| compound | system | method | remark | length of the new Br-Al bond in the product [Å] |
|---|---|---|---|---|
| surface-fluorinated α-Al₂O₃(0001), 15.3 F nm⁻² | ligand transfer F* + BBr3 → Br* + BFBr2, which hands Br to a top Al atom (originally bonded to 3 O and 3 F), 1.37 nm^2 surface supercell | r²SCAN+rVV10 | a surface atom is also pulled from its site; the product has a lower form | 2.20 |